Simulation summary

vacancy-compensated Tb-doped Pca2₁ ZrO₂, Tb on 12.5% of cation sites and vacancies on 3.12% of O sites (stress-free, one Zr₂₈Tb₄O₆₂ SQS, monodomain, 1 = long axis, 3 = polarization direction with fluorite as the nonpolar reference) was studied in DFT-PBEsol (remark: not checked against measurements; a more distorted form of the stress-free polar phase is lower), where its piezoelectric constant e33 equals -1.03 C/m², its piezoelectric constant e31 equals -0.23 C/m², its piezoelectric constant e32 equals -1.11 C/m², its piezoelectric constant e15 equals 0.03 C/m² and its piezoelectric constant e24 equals 0.84 C/m². wurtzite AlN co-doped with 25% Mg and 25% Hf on the cation sublattice, with the dopants forming complete columns along the c axis (σ = 0, Al₂₄Mg₁₂Hf₁₂N₄₈ supercell, monodomain) was studied in DFT-PBEsol (remark: not checked against measurements), where its piezoelectric constant e33 equals 3.16 C/m², its piezoelectric constant e31 equals -0.87 C/m², its piezoelectric constant e15 equals -0.20 C/m² and its piezoelectric constant e31,f of a clamped film equals -3.02 C/m². vacancy-compensated Al-doped Pca2₁ Hf₀.₇₅Zr₀.₂₅O₂, Al on 6.25% of cation sites and vacancies on 1.56% of O sites (stress-free, one Hf₂₃Zr₇Al₂O₆₃ SQS, monodomain, 1 = long axis, 3 = polarization direction with fluorite as the nonpolar reference) was studied in DFT-HSE06 (remark: not checked against measurements), where its piezoelectric constant e33 equals -1.18 C/m², its piezoelectric constant e31 equals -1.89 C/m², its piezoelectric constant e32 equals -1.42 C/m², its piezoelectric constant e15 equals -0.34 C/m² and its piezoelectric constant e24 equals 0.78 C/m². Within DFT-r2SCAN, Pca2₁ Hf₀.₅Zr₀.₅O₂ with La on 9.38% and V on 9.38% of the cation sites (stress-free, one Hf₁₃Zr₁₃La₃V₃O₆₄ SQS, monodomain, 1 = long axis, 3 = polarization direction with fluorite as the nonpolar reference) (remark: not checked against measurements; the polar phase is strongly distorted; functionals disagree widely) is found to have a piezoelectric constant e33 of -3.02 C/m².